Relaxed structures from a DFT study of Ni(iPr-amd)2 adsorbed on Ni/Si-terminated NiSi(111) precovered with 3.9 I per nm²

They can include metastable forms and reference structures, such as a clean host or a free molecule. Learned potentials proposed many of the starting structures, and made any amorphous part.

A slab (C16H34I6N4Ni57Si64, net moment 0.4 μB), relaxed in rev-vdW-DF2 with the first 68 atoms held:
181
Lattice="12.7812 0 0 -2.3901 12.0786 0 0 0 30" pbc="T T F"
Si 12.391 1.375 6
Si 5.402 4.395 6
Si 11.195 7.415 6
Si 4.207 10.434 6
Ni 7.761 0.351 6.214
Ni 0.773 3.371 6.214
Ni 6.566 6.391 6.214
Ni -0.422 9.41 6.214
Si 2.795 2.331 6.349
Si 8.588 5.351 6.349
Si 1.6 8.37 6.349
Si 7.393 11.39 6.349
Si 8.068 2.721 6.425
Si 1.08 5.741 6.425
Si 6.873 8.76 6.425
Si -0.115 11.78 6.425
Ni 10.09 1.681 6.56
Ni 3.102 4.701 6.56
Ni 8.895 7.721 6.56
Ni 1.907 10.74 6.56
Si 5.46 0.657 6.774
Si 11.253 3.677 6.774
Si 4.265 6.697 6.774
Si 10.058 9.716 6.774
Ni 4.741 2.824 7.511
Ni 10.534 5.844 7.511
Ni 3.546 8.863 7.511
Ni 9.339 11.883 7.511
Ni 1.213 1.257 7.78
Ni 7.007 4.277 7.78
Ni 0.018 7.296 7.78
Ni 5.811 10.316 7.78
Si 7.483 0.404 8.517
Si 0.494 3.424 8.517
Si 6.288 6.443 8.517
Si -0.701 9.463 8.517
Ni 8.646 2.4 8.731
Ni 1.658 5.42 8.731
Ni 7.451 8.439 8.731
Ni 0.463 11.459 8.731
Si 10.668 1.36 8.866
Si 3.16 1.75 8.942
Si 3.68 4.379 8.866
Si 8.953 4.77 8.942
Si 9.473 7.399 8.866
Si 1.965 7.789 8.942
Si 2.485 10.419 8.866
Si 7.758 10.809 8.942
Ni 5.182 0.71 9.077
Ni 10.975 3.73 9.077
Ni 3.987 6.749 9.077
Ni 9.78 9.769 9.077
Si 6.345 2.706 9.291
Si -0.643 5.725 9.291
Si 5.15 8.745 9.291
Si -1.838 11.765 9.291
Ni -0.167 1.853 10.028
Ni 5.627 4.873 10.028
Ni -1.362 7.892 10.028
Ni 4.432 10.912 10.028
Ni 9.087 0.286 10.296
Ni 2.099 3.305 10.296
Ni 7.892 6.325 10.296
Ni 0.903 9.345 10.296
Si 8.368 2.453 11.033
Si 1.38 5.472 11.033
Si 7.173 8.492 11.033
Si 0.185 11.512 11.033
Ni 3.729 1.432 11.236
Ni 9.508 4.458 11.237
Ni 8.338 10.5 11.207
Ni 2.543 7.495 11.288
Si 5.76 0.377 11.425
Si 11.032 0.785 11.442
Si 11.545 3.405 11.384
Si 4.042 3.807 11.449
Si 4.572 6.423 11.418
Si 10.355 9.428 11.414
Si 2.849 9.855 11.409
Ni 6.041 2.719 11.544
Si 9.829 6.832 11.459
Ni -0.937 5.76 11.574
Ni 4.883 8.795 11.616
Ni -2.133 11.782 11.558
Si 1.438 1.706 11.809
Si 7.204 4.751 11.821
Si 0.238 7.757 11.772
Si 6.059 10.784 11.79
Ni 0.708 3.903 12.558
Ni 6.495 6.966 12.631
Ni -0.495 9.954 12.574
Ni 7.631 0.908 12.734
Ni 9.941 2.349 12.787
Ni 2.951 5.358 12.834
Ni 8.752 8.428 12.84
Ni 1.777 11.386 12.836
Si 3.436 1.344 13.624
Si 9.235 4.405 13.613
Ni 3.277 9.451 13.615
Si 8.076 10.503 13.575
Ni 11.529 0.489 13.659
Ni 4.568 3.466 13.672
Ni 10.347 6.508 13.674
Si 2.153 7.37 13.662
Si 6.628 2.566 13.864
Si -0.512 5.366 13.938
Ni 1.072 1.634 14.03
Si 11.867 2.847 13.954
Si 4.866 5.835 13.997
Ni -0.161 7.652 13.957
Si 5.123 8.289 14.035
Si 10.686 8.902 14.02
Ni 5.694 10.668 13.991
Si -1.713 11.431 13.952
Si 2.369 3.563 14.149
Ni 6.89 4.771 14.063
Si 3.667 11.748 14.078
Si 8.187 6.671 14.182
Si 1.104 9.621 14.22
Si 9.331 0.622 14.267
I 5.99 9.516 16.314
I 5.62 0.616 16.462
I 1.466 3.02 16.5
H 2.57 5.946 16.485
I 7.621 5.933 16.607
I 9.502 1.406 16.667
H 3.056 7.645 16.739
I 0.496 9.817 16.671
H 11.324 5.114 16.995
H 4.188 6.334 17.129
C 3.127 6.625 17.149
H 11.119 6.885 17.058
H -0.048 6.163 17.273
C -1.118 6.034 17.497
H 5.1 3.939 18.134
H 3.192 1.025 18.367
H 1.491 6.95 18.453
C 2.528 6.603 18.56
H 12.46 0.605 18.794
H 5.127 5.56 18.865
H 9.644 3.645 18.982
C 4.852 4.517 19.042
C 11.414 5.944 19.004
N 2.42 5.266 19.133
H 10.332 5.763 19.143
H 3.151 8.611 19.094
H -1.578 8.088 19.297
C 3.04 0.86 19.442
C 3.392 4.377 19.354
H 10.844 0.63 19.526
C 3.225 7.592 19.505
H 1.972 0.659 19.601
N -0.654 4.819 19.588
H 4.293 7.36 19.631
C 11.912 0.487 19.741
Ni 1.085 4.056 19.731
C -1.034 7.242 19.745
H 0.041 7.465 19.7
H 1.216 12.04 19.733
N 2.818 3.287 19.867
H 5.471 4.129 19.864
H 4.585 2.211 20.012
C 10.073 3.424 19.971
C 11.553 3.676 19.967
H 9.656 11.529 20.089
H 9.841 2.385 20.219
C 3.515 2.071 20.251
N -0.247 2.84 20.316
H 2.751 7.576 20.497
H 9.575 4.078 20.704
C 12.432 1.469 20.798
H -1.316 7.163 20.805
H 0.687 1.178 21.019
C 3.405 1.848 21.764
H 10.601 1.58 22.018
H 3.927 0.926 22.059
C 11.674 1.368 22.13
H 2.352 1.764 22.073
H 3.846 2.693 22.312
H 11.771 0.351 22.536
H 12.089 2.076 22.861

A slab (C16H34I6N4Ni57Si64), relaxed in rev-vdW-DF2 with the first 68 atoms held:
181
Lattice="12.7812 0 0 -2.3901 12.0786 0 0 0 30" pbc="T T F"
Si 12.391 1.375 6
Si 5.402 4.395 6
Si 11.195 7.415 6
Si 4.207 10.434 6
Ni 7.761 0.351 6.214
Ni 0.773 3.371 6.214
Ni 6.566 6.391 6.214
Ni -0.422 9.41 6.214
Si 2.795 2.331 6.349
Si 8.588 5.351 6.349
Si 1.6 8.37 6.349
Si 7.393 11.39 6.349
Si 8.068 2.721 6.425
Si 1.08 5.741 6.425
Si 6.873 8.76 6.425
Si -0.115 11.78 6.425
Ni 10.09 1.681 6.56
Ni 3.102 4.701 6.56
Ni 8.895 7.721 6.56
Ni 1.907 10.74 6.56
Si 5.46 0.657 6.774
Si 11.253 3.677 6.774
Si 4.265 6.697 6.774
Si 10.058 9.716 6.774
Ni 4.741 2.824 7.511
Ni 10.534 5.844 7.511
Ni 3.546 8.863 7.511
Ni 9.339 11.883 7.511
Ni 1.213 1.257 7.78
Ni 7.007 4.277 7.78
Ni 0.018 7.296 7.78
Ni 5.811 10.316 7.78
Si 7.483 0.404 8.517
Si 0.494 3.424 8.517
Si 6.288 6.443 8.517
Si -0.701 9.463 8.517
Ni 8.646 2.4 8.731
Ni 1.658 5.42 8.731
Ni 7.451 8.439 8.731
Ni 0.463 11.459 8.731
Si 10.668 1.36 8.866
Si 3.16 1.75 8.942
Si 3.68 4.379 8.866
Si 8.953 4.77 8.942
Si 9.473 7.399 8.866
Si 1.965 7.789 8.942
Si 2.485 10.419 8.866
Si 7.758 10.809 8.942
Ni 5.182 0.71 9.077
Ni 10.975 3.73 9.077
Ni 3.987 6.749 9.077
Ni 9.78 9.769 9.077
Si 6.345 2.706 9.291
Si -0.643 5.725 9.291
Si 5.15 8.745 9.291
Si -1.838 11.765 9.291
Ni -0.167 1.853 10.028
Ni 5.627 4.873 10.028
Ni -1.362 7.892 10.028
Ni 4.432 10.912 10.028
Ni 9.087 0.286 10.296
Ni 2.099 3.305 10.296
Ni 7.892 6.325 10.296
Ni 0.903 9.345 10.296
Si 8.368 2.453 11.033
Si 1.38 5.472 11.033
Si 7.173 8.492 11.033
Si 0.185 11.512 11.033
Ni 3.747 1.451 11.231
Ni 2.502 7.475 11.263
Ni 8.341 10.508 11.274
Si 5.78 0.379 11.396
Si 11.05 0.756 11.365
Si 11.494 3.396 11.415
Ni 9.477 4.492 11.416
Si 4.539 6.418 11.388
Si 9.864 6.825 11.421
Si 10.366 9.45 11.386
Si 4.018 3.851 11.472
Ni -0.934 5.726 11.54
Ni 4.863 8.741 11.548
Si 2.877 9.829 11.485
Ni 6.03 2.731 11.582
Ni -2.097 11.82 11.638
Si 1.484 1.712 11.779
Si 7.131 4.75 11.774
Si 0.198 7.797 11.806
Si 6.011 10.742 11.786
Ni 6.485 6.893 12.514
Ni 7.674 0.857 12.643
Ni 0.686 3.872 12.613
Ni -0.497 9.985 12.625
Ni 9.884 2.164 12.769
Ni 8.765 8.341 12.795
Ni 1.803 11.445 12.764
Ni 2.994 5.429 12.905
Ni 11.368 0.298 13.596
Si 3.436 1.363 13.599
Ni 10.472 6.419 13.621
Si 2.237 7.479 13.646
Si 7.871 10.315 13.619
Ni 4.439 3.427 13.668
Si 8.809 3.872 13.707
Si 0.036 5.708 13.679
Ni 3.405 9.492 13.741
Si 11.861 2.569 13.787
Si 8.234 6.347 13.796
Si 6.368 2.309 13.905
Ni 1.068 1.519 13.986
Ni 6.71 4.666 14.043
Si 4.802 6.5 14.034
Si 10.659 8.819 13.966
Ni 5.643 10.678 13.988
Si -1.955 11.233 14.015
Ni -0.057 7.864 14.1
Si 3.678 11.879 14.106
Si 1.215 9.772 14.158
Si 2.266 3.605 14.275
Si 9.248 0.519 14.431
Si 5.246 8.757 15.053
H 7.899 8.018 15.423
I 10.805 4.669 15.569
Ni 4.112 10.604 16.02
N 9.064 0.869 16.166
I 5.323 4.96 16.221
H 7.985 10.334 16.343
I 0.981 0.373 16.363
H 9.521 9.437 16.428
C 7.735 8.21 16.499
I 1.56 10.707 16.472
H 10.926 0.061 16.586
I -0.871 8.05 16.567
N 6.274 8.442 16.572
H 4.699 1.698 16.672
H 11.538 2.356 16.744
H 8.317 3.271 16.677
I 1.653 4.229 16.679
H 9.257 6.741 16.794
C 8.497 9.487 16.813
C 7.871 1.192 16.863
N 6.955 0.304 17.108
C 10.204 0.679 17.142
H 7.631 6.129 17.186
H 1.973 8.02 17.193
C 8.294 7 17.254
C 7.847 2.598 17.407
H 3.21 6.799 17.546
C 10.971 1.927 17.575
H 6.833 2.95 17.604
C 5.62 8.679 17.724
N 4.405 9.207 17.655
C 4.827 1.621 17.762
H 8.572 9.673 17.894
H 10.336 2.703 18.018
C 2.586 7.587 17.991
C 5.916 0.606 18.148
H 3.861 1.301 18.184
H 5.025 2.627 18.155
H 6.69 11.169 18.167
H 11.709 1.632 18.337
H 8.421 2.675 18.342
H 8.505 7.21 18.311
H 3.03 11.716 18.255
C 7.367 12.001 18.397
H 1.908 7.116 18.721
C 3.476 8.624 18.675
H 8.259 11.613 18.91
C 6.271 8.339 19.048
H 7.313 8.672 19.046
H 9.249 0.597 19.103
H 1.915 10.139 19.099
H 6.272 7.255 19.244
H 4.095 8.031 19.363
C 6.477 0.883 19.548
C 2.727 9.59 19.593
H 6.933 1.874 19.657
H 7.211 0.119 19.84
H 5.762 8.854 19.87
H 3.417 10.309 20.056
H 5.637 0.831 20.259
H 2.266 9.002 20.402

A slab (C16H34I6N4Ni57Si64), relaxed in rev-vdW-DF2 with the first 68 atoms held:
181
Lattice="12.7812 0 0 -2.3901 12.0786 0 0 0 30" pbc="T T F"
Si 12.391 1.375 6
Si 5.402 4.395 6
Si 11.195 7.415 6
Si 4.207 10.434 6
Ni 7.761 0.351 6.214
Ni 0.773 3.371 6.214
Ni 6.566 6.391 6.214
Ni -0.422 9.41 6.214
Si 2.795 2.331 6.349
Si 8.588 5.351 6.349
Si 1.6 8.37 6.349
Si 7.393 11.39 6.349
Si 8.068 2.721 6.425
Si 1.08 5.741 6.425
Si 6.873 8.76 6.425
Si -0.115 11.78 6.425
Ni 10.09 1.681 6.56
Ni 3.102 4.701 6.56
Ni 8.895 7.721 6.56
Ni 1.907 10.74 6.56
Si 5.46 0.657 6.774
Si 11.253 3.677 6.774
Si 4.265 6.697 6.774
Si 10.058 9.716 6.774
Ni 4.741 2.824 7.511
Ni 10.534 5.844 7.511
Ni 3.546 8.863 7.511
Ni 9.339 11.883 7.511
Ni 1.213 1.257 7.78
Ni 7.007 4.277 7.78
Ni 0.018 7.296 7.78
Ni 5.811 10.316 7.78
Si 7.483 0.404 8.517
Si 0.494 3.424 8.517
Si 6.288 6.443 8.517
Si -0.701 9.463 8.517
Ni 8.646 2.4 8.731
Ni 1.658 5.42 8.731
Ni 7.451 8.439 8.731
Ni 0.463 11.459 8.731
Si 10.668 1.36 8.866
Si 3.16 1.75 8.942
Si 3.68 4.379 8.866
Si 8.953 4.77 8.942
Si 9.473 7.399 8.866
Si 1.965 7.789 8.942
Si 2.485 10.419 8.866
Si 7.758 10.809 8.942
Ni 5.182 0.71 9.077
Ni 10.975 3.73 9.077
Ni 3.987 6.749 9.077
Ni 9.78 9.769 9.077
Si 6.345 2.706 9.291
Si -0.643 5.725 9.291
Si 5.15 8.745 9.291
Si -1.838 11.765 9.291
Ni -0.167 1.853 10.028
Ni 5.627 4.873 10.028
Ni -1.362 7.892 10.028
Ni 4.432 10.912 10.028
Ni 9.087 0.286 10.296
Ni 2.099 3.305 10.296
Ni 7.892 6.325 10.296
Ni 0.903 9.345 10.296
Si 8.368 2.453 11.033
Si 1.38 5.472 11.033
Si 7.173 8.492 11.033
Si 0.185 11.512 11.033
Ni 3.746 1.438 11.166
Ni 2.57 7.455 11.188
Ni 9.527 4.471 11.283
Ni 8.321 10.528 11.304
Si 5.75 0.38 11.377
Si 11.032 0.81 11.405
Si 11.565 3.417 11.383
Si 9.81 6.846 11.447
Si 10.307 9.43 11.422
Ni 6.043 2.738 11.526
Si 4.041 3.82 11.457
Si 4.611 6.433 11.458
Si 2.857 9.821 11.456
Ni -0.916 5.791 11.616
Ni 4.876 8.772 11.568
Ni -2.101 11.827 11.613
Si 1.472 1.72 11.775
Si 7.196 4.766 11.773
Si 0.272 7.766 11.783
Si 6.021 10.768 11.798
Ni -0.516 9.935 12.523
Ni 7.611 0.904 12.638
Ni 0.698 3.898 12.624
Ni 6.522 6.958 12.66
Ni 9.971 2.352 12.803
Ni 2.965 5.369 12.823
Ni 1.784 11.409 12.785
Ni 8.688 8.367 12.914
Si 3.588 1.439 13.504
Si 2.295 7.463 13.521
Ni 11.441 0.418 13.615
Si 9.117 4.364 13.624
Ni 10.236 6.458 13.647
Ni 4.596 3.552 13.673
Ni 3.326 9.525 13.709
Si 7.939 10.439 13.702
Si 6.586 2.516 13.851
Si -0.813 5.116 13.884
Ni 1.127 1.505 13.955
Ni 6.834 4.761 13.964
Si 4.869 6.003 14.019
Ni -0.122 7.739 13.984
Si 10.659 8.795 14.008
Ni 5.621 10.622 13.998
Si -1.973 11.191 13.985
Si 3.635 11.819 14.114
Si 9.238 0.626 14.201
Si 11.885 2.674 14.188
Si 2.378 3.526 14.206
Si 1.1 9.68 14.158
Si 8.1 6.655 14.426
Si 4.972 8.408 14.79
Ni 7.239 8.841 15.282
I 0.442 6.176 15.926
H 7.177 4.308 16.026
H 8.383 11.678 16.141
I -0.692 11.957 16.112
N 7.93 6.939 16.22
H 3.001 7.324 16.212
I 8.665 1.766 16.405
I 5.371 0.431 16.537
H 9.792 5.072 16.473
H 5.905 6.514 16.533
N 4.563 8.575 16.58
I 3.07 3.673 16.676
I 12.073 2.808 16.791
H 2.328 9.923 16.809
H 9.208 10.252 16.823
H 1.216 8.552 16.881
C 6.921 4.707 17.026
C 6.844 6.227 17.031
N 6.54 9.721 16.954
C 9.133 7.05 17.062
C 3.294 7.969 17.059
H -0.933 9.002 17.147
C 8.589 11.125 17.065
H 5.937 4.29 17.289
C 9.856 5.761 17.326
C 2.145 8.958 17.294
C 5.315 9.415 17.344
H 10.914 5.944 17.538
N 9.356 8.188 17.569
H 7.66 4.317 17.738
H 9.162 11.808 17.707
C 7.312 10.707 17.771
H 6.685 11.612 17.843
H 4.135 6.208 18.037
H -0.539 7.577 18.144
H 9.425 5.242 18.197
C -1.006 8.569 18.155
C 3.45 7.033 18.257
H 1.958 9.137 18.364
H 2.468 6.587 18.482
C 6.799 6.697 18.484
H 6.681 7.779 18.571
C 10.328 8.512 18.621
H 3.644 9.978 18.591
C 4.73 9.972 18.618
H -0.43 9.206 18.843
H 5.063 11.006 18.766
H 10.068 9.546 18.897
H 5.956 6.202 18.983
H 7.706 6.399 19.028
H 3.79 7.562 19.158
C 7.63 10.261 19.214
H 7.932 9.212 19.251
H 5.053 9.379 19.485
H 8.463 10.871 19.593
H 10.525 6.637 19.754
C 10.19 7.673 19.898
H 6.795 10.408 19.907
H 9.156 7.659 20.268
H 10.819 8.12 20.683

A slab (C16H34I6N4Ni57Si64, net moment 0.4 μB), relaxed in rev-vdW-DF2 with the first 68 atoms held:
181
Lattice="12.7812 0 0 -2.3901 12.0786 0 0 0 30" pbc="T T F"
Si 12.391 1.375 6
Si 5.402 4.395 6
Si 11.195 7.415 6
Si 4.207 10.434 6
Ni 7.761 0.351 6.214
Ni 0.773 3.371 6.214
Ni 6.566 6.391 6.214
Ni -0.422 9.41 6.214
Si 2.795 2.331 6.349
Si 8.588 5.351 6.349
Si 1.6 8.37 6.349
Si 7.393 11.39 6.349
Si 8.068 2.721 6.425
Si 1.08 5.741 6.425
Si 6.873 8.76 6.425
Si -0.115 11.78 6.425
Ni 10.09 1.681 6.56
Ni 3.102 4.701 6.56
Ni 8.895 7.721 6.56
Ni 1.907 10.74 6.56
Si 5.46 0.657 6.774
Si 11.253 3.677 6.774
Si 4.265 6.697 6.774
Si 10.058 9.716 6.774
Ni 4.741 2.824 7.511
Ni 10.534 5.844 7.511
Ni 3.546 8.863 7.511
Ni 9.339 11.883 7.511
Ni 1.213 1.257 7.78
Ni 7.007 4.277 7.78
Ni 0.018 7.296 7.78
Ni 5.811 10.316 7.78
Si 7.483 0.404 8.517
Si 0.494 3.424 8.517
Si 6.288 6.443 8.517
Si -0.701 9.463 8.517
Ni 8.646 2.4 8.731
Ni 1.658 5.42 8.731
Ni 7.451 8.439 8.731
Ni 0.463 11.459 8.731
Si 10.668 1.36 8.866
Si 3.16 1.75 8.942
Si 3.68 4.379 8.866
Si 8.953 4.77 8.942
Si 9.473 7.399 8.866
Si 1.965 7.789 8.942
Si 2.485 10.419 8.866
Si 7.758 10.809 8.942
Ni 5.182 0.71 9.077
Ni 10.975 3.73 9.077
Ni 3.987 6.749 9.077
Ni 9.78 9.769 9.077
Si 6.345 2.706 9.291
Si -0.643 5.725 9.291
Si 5.15 8.745 9.291
Si -1.838 11.765 9.291
Ni -0.167 1.853 10.028
Ni 5.627 4.873 10.028
Ni -1.362 7.892 10.028
Ni 4.432 10.912 10.028
Ni 9.087 0.286 10.296
Ni 2.099 3.305 10.296
Ni 7.892 6.325 10.296
Ni 0.903 9.345 10.296
Si 8.368 2.453 11.033
Si 1.38 5.472 11.033
Si 7.173 8.492 11.033
Si 0.185 11.512 11.033
Ni 9.518 4.459 11.248
Ni 8.341 10.498 11.215
Ni 3.725 1.446 11.268
Ni 2.542 7.496 11.257
Si 5.753 0.374 11.41
Si 11.553 3.395 11.414
Si 4.043 3.809 11.43
Si 4.57 6.431 11.402
Si 9.826 6.841 11.446
Si 10.354 9.437 11.425
Si 2.854 9.848 11.419
Si 11.033 0.782 11.465
Ni 6.051 2.722 11.558
Ni -0.933 5.762 11.577
Ni 4.894 8.8 11.613
Ni -2.137 11.79 11.564
Si 1.431 1.714 11.774
Si 7.21 4.743 11.812
Si 0.244 7.762 11.768
Si 6.062 10.783 11.793
Ni 7.696 0.893 12.592
Ni 0.707 3.923 12.577
Ni 6.487 6.947 12.619
Ni -0.566 9.96 12.73
Ni 9.951 2.337 12.807
Ni 2.951 5.361 12.784
Ni 1.751 11.386 12.813
Ni 8.753 8.413 12.872
Ni 4.529 3.438 13.633
Si 9.198 4.349 13.619
Ni 10.317 6.442 13.641
Si 2.17 7.379 13.642
Ni 3.297 9.485 13.615
Si 8.095 10.511 13.582
Ni 11.534 0.502 13.718
Si 3.387 1.359 13.66
Si 6.474 2.348 13.947
Ni -0.152 7.634 13.95
Si -1.619 11.589 13.9
Ni 1.06 1.728 13.964
Si 11.863 2.876 14.02
Ni 6.854 4.629 14.032
Si -0.518 5.37 13.958
Si 4.859 5.783 13.973
Si 5.091 8.239 14.022
Ni 5.661 10.71 13.989
Si 3.672 11.884 13.974
Si 10.632 8.746 14.143
Si 2.344 3.647 14.22
Si 8.148 6.591 14.171
Si 9.302 0.634 14.272
Si 1.131 9.613 14.251
I 5.958 9.472 16.249
I 7.378 5.82 16.528
I 10.196 9.139 16.644
I 8.916 1.413 16.666
I 2.137 4.229 16.652
I 1.285 10.248 16.692
H 0.566 1.58 16.973
H -0.987 5.509 17.037
H 12.003 0.448 17.244
H 10.209 4.73 17.264
H 11.71 3.786 17.45
C 11.244 4.764 17.633
C 0.14 0.861 17.687
H 0.853 0.032 17.801
H 2.84 7.489 17.941
H 5.003 3.371 18.28
H 4.033 6.249 18.386
H -0.289 7.846 18.467
C 3.563 7.187 18.714
H 11.822 2.306 18.775
H 4.343 7.962 18.771
H 3.329 0.301 18.907
C -0.193 1.557 19.011
C 11.273 5.15 19.116
H 10.874 6.179 19.174
C 5.211 3.657 19.322
H 5.01 4.731 19.422
H 6.281 3.489 19.52
C -0.029 7.698 19.527
H 11.034 0.179 19.627
N 0.922 2.323 19.565
H 9.346 4.278 19.592
N -0.145 5.195 19.637
C 0.55 6.331 19.741
H -0.576 11.842 19.661
C 2.646 0.465 19.756
C 2.167 1.888 19.773
Ni 1.426 4.136 19.781
H 0.667 8.493 19.81
C 11.961 0.606 20.041
N 2.937 2.95 20.008
C 10.369 4.285 19.998
N 1.814 6.021 20.041
H 4.64 1.774 20.103
H 10.72 3.248 20.06
C 2.877 7.022 20.074
H -0.953 7.819 20.111
C 4.363 2.827 20.288
H 2.397 7.987 20.316
H 10.238 11.85 20.297
H 3.194 0.232 20.681
H 11.717 1.145 20.968
H 10.337 4.688 21.021
H 4.477 5.862 20.997
C 3.874 6.754 21.198
H 4.562 7.607 21.296
C 4.656 3.119 21.764
H 5.736 3.058 21.965
H 4.303 4.118 22.047
H 3.353 6.612 22.156
H 4.141 2.39 22.406
